Simulation summary

orthorhombic MgGeN₂
functional: HSE06
net magnetic moment: 0.00 μB per atom

MgCdGe2P4 in I-4
functional: r2SCAN
net magnetic moment: 0.00 μB per atom

Sr₂Ru₃O₁₀ in No. 2
functional: r2SCAN
net magnetic moment: 0.00 μB per atom

Li₂InAlS₄ in No. 82
functional: r2SCAN
net magnetic moment: 0.00 μB per atom

PbMnO(BO₃) in No. 62
functional: r2SCAN+U
net magnetic moment: 0.57 μB per atom

B1 TbTe
functional: r2SCAN+rVV10
remark: 4f moments left out
net magnetic moment: 0.00 μB per atom

MgB₂O₄ in No. 60
functional: r2SCAN
net magnetic moment: 0.00 μB per atom

CdIn₄Sb₄S in No. 8
functional: r2SCAN+rVV10
net magnetic moment: 0.00 μB per atom

orthorhombic ScRuSi
functional: r2SCAN
net magnetic moment: 0.00 μB per atom

Al2SiO4F2 in Pnma
functional: r2SCAN
net magnetic moment: 0.00 μB per atom

BaW₂O₆ in No. 12
functional: r2SCAN
net magnetic moment: 0.00 μB per atom

Ti2ZnN in Cmcm
functional: r2SCAN
net magnetic moment: 0.00 μB per atom

Pb₈Te in No. 139
functional: r2SCAN
net magnetic moment: 0.00 μB per atom

MgAu₂SnS₄ in No. 111
functional: r2SCAN
net magnetic moment: 0.00 μB per atom

K2Mn2Si3O9 in Pc
functional: r2SCAN
net magnetic moment: 0.00 μB per atom

Ag₃AsS₄ in No. 31
functional: r2SCAN+rVV10
net magnetic moment: 0.00 μB per atom